- orthorhombic (Pca2_1) HfO₂(001) ferroelectric capacitor with W(110) electrodes at zero bias, 8 cation planes thick, bcc W strained to fit the film, abrupt single-domain model, polarization counted from cubic fluorite, with 1/2 O added and 1/2 H added for each outermost cation at its top interface, polarized away from the top interface, at the interface that the polarization points away from: r²SCAN+rVV10 (remark: not checked against measurements) areal density of contacts from the film's Hf to the electrode's W 24.2 per nm², shortest length of contacts from the film's Hf to the electrode's W 3.10 Å, mean length of contacts from the film's Hf to the electrode's W 3.57 Å